r²SCAN+rVV10 predicts that In10MgS6Se10 [R3m] has an E_f of -0.75 eV/atom.
Measurements on InPO4 (orthorhombic, Cmcm) find a band gap of 4.5 eV. DFT-HSE06 predicts that InPO4 (indium(III) phosphate) [P21/c] has a calculated direct band gap of 4.83 eV and a bandgap calculated with spin–orbit coupling (SOC) of 4.76 eV.
DFT-PBEsol gives NaBa3BiO6 [R-3c] a compression modulus of 81 GPa.
r²SCAN+rVV10 gives O2Rb2Zn (110) [Ibam] a surface formation energy of 0.46 J/m².
band alignment (HSE06, as a correction to r²SCAN+rVV10) predicts that BrCl4Cs3Tb2Te2 (010) [Pmmn] (against: Si) (remark: 4f levels left out) has a HSE06 conduction-band discontinuity ΔEC at the lowest-energy face with respect to silicon of 1.96 eV, a HSE06 valence band offset Ev(Si) − Ev(material) for the most stable surface of -0.41 eV and a minimum band offset relative to silicon (HSE06) of -0.41 eV.
DFT-PBEsol gives Ni2SiTi3 [Fd-3m] a magnetic moment per atom of 0.00 μB per atom.
DFT-r2SCAN predicts that BaN2Ti (100) [P21/c] has a r2SCAN-calculated energy of nondissociative adsorption of H2 of -0.12 eV.
r²SCAN+rVV10 gives AgIn2LiSe4 [P2/m] a compression modulus of 59 GPa.
DFT-r2SCAN predicts that As2MgO5 [P-1] has an E_f of -1.76 eV/atom.
DFT-r2SCAN gives MgNTi3 [Pm-3m] a magnetic moment per atom of 0.00 μB per atom.
DFT-r2SCAN gives Pr8BiV4O20(AsO4)3 [I-42m] a ρ of 5.24 g/cm3 and a signed distance to the hull of all other phases (positive above) of 27 meV/atom.
r²SCAN's harmonic phonons gives AlAs2GaO8 [P-1] a ΔEg(ZPR) at fixed lattice constants with r²SCAN phonons of -566 meV and a band gap renormalization at 300 K (fixed lattice, r2SCAN phonons) of -639 meV.
DFT-r2SCAN predicts that Be2N4SiSn [Pc] has a compression modulus of 197 GPa.
r²SCAN+rVV10 gives the (100) surface of ZnIn10Al8SiP20 [P1] (remark: may be polar) a surface formation energy of 1.21 J/m².
r²SCAN+rVV10 gives ordered Sb2Se2.625S0.375 [P-1] an atomic volume of 27.6 A^3/atom.
DFT-r2SCAN predicts that BeCoNiSi [P21] has an atomic volume of 10.0 A^3/atom.
DFT-r2SCAN predicts that the (001) surface of LiBiMg7Sn3O16 [P2] (on: anion) has an adsorption energy of atomic hydrogen on a surface anion of -1.93 eV.
DFT-r2SCAN predicts that H in an interstitial position in Fe3LaSi2 [P63/mmc] has a binding energy of an extra hydrogen atom to the host lattice of 0.38 eV, a volume occupied by a single inserted H atom of 1.4 Å^3, a change in total magnetic moment of the cell on adding one H atom of 0.24 Bohr magnetons and a net moment loss −ΔM on addition of one H atom of -0.24 Bohr magnetons.
DFT-r2SCAN gives the (100) surface of Li4Cu2SbAsS8 [Cm] (remark: may be polar) a surface formation energy of 0.23 J/m².
DFT-r2SCAN predicts that Cl3Cu3I3Tm [C2/m] has an atomic volume of 29.6 A^3/atom.
r²SCAN+U predicts that Sr2NiMoO6 [I4/m] has a rigidity modulus of 61 GPa and a Young's modulus of 160 GPa.
r²SCAN+rVV10 gives InHf2AsTe2 [P-3m1] a ρ of 8.68 g/cm3, a cohesive energy of 4.82 eV/atom and a density of states at the Fermi level of 0.295 per eV per atom.
r²SCAN+rVV10 gives Ca3Co8Ge8K2 [I4/mmm] (remark: the magnetic order is undecided) a magnetic moment per atom of 0.00 μB per atom.
DFT-r2SCAN predicts that Au4Pt10W (001) [C2/m] (slab: large) has an E_ads of OH (r2SCAN) of 0.76 eV.